DFT results

We ran HSE on F on O's site next to Mg on Al's site in alpha-Al2O3 (R-3c) (charge +1, spin 1/2, about C1 symmetry, nucleus: F with 2 Al at 1.88 to 2.06 Å and 1 Mg at 1.93 Å, part of the defect, 4.11 Å from the atom with the most spin) (remark: HSE06, which gave the structure, may spread the hole too far; in a test radical the isotropic part was over 25% off the all-electron value) and found that its principal ¹⁹F hyperfine value (smallest in size) is -1.27 MHz, its principal ¹⁹F hyperfine value (middle in size) is -1.29 MHz, its principal ¹⁹F hyperfine value (largest in size) is 1.36 MHz and its core-polarization part of the isotropic ¹⁹F hyperfine coupling is 0.01 MHz.
When the As-F pair (As_N–Fᵢ) in α-GaN (charge 0, spin 1/2, about Cs symmetry, nucleus: F with 3 Ga at 2.04 to 2.15 Å and 1 As at 2.15 Å, part of the defect, 2.15 Å from the atom with the most spin) is calculated with HSE (remark: this charge is never the stable one; in a test radical the isotropic part was over 25% off the all-electron value), the principal ¹⁹F hyperfine value (smallest in size) is 287 MHz, the principal ¹⁹F hyperfine value (middle in size) is 288 MHz, the principal ¹⁹F hyperfine value (largest in size) is 994 MHz and the core-polarization part of the isotropic ¹⁹F hyperfine coupling is -163 MHz.
When F on O's site next to Sr on Zr's site in monoclinic ZrO2 (P21/c) (charge 0, spin 1/2, on the O site with 3 Zr at a mean 2.09 Å, about C1 symmetry, nucleus: F with 2 Zr at 2.09 to 2.23 Å and 1 Sr at 2.30 Å, part of the defect, 3.1 Å from the atom with the most spin) is calculated with HSE (remark: this charge is never the stable one; in a test radical the isotropic part was over 25% off the all-electron value), the principal ¹⁹F hyperfine value (smallest in size) is -2.28 MHz, the principal ¹⁹F hyperfine value (middle in size) is 2.70 MHz, the principal ¹⁹F hyperfine value (largest in size) is -2.71 MHz and the core-polarization part of the isotropic ¹⁹F hyperfine coupling is -0.07 MHz.